RPBE predicts that S at the Σ11 (113)[1-10] symmetric tilt grain boundary in fcc Rh (solute coverage 1.19 atoms/nm²) (remark: the same calculation in r2SCAN missed its lab check) has a segregation energy at the most stable site, relative to the most stable site in bulk Rh (negative = bound) of -0.64 eV.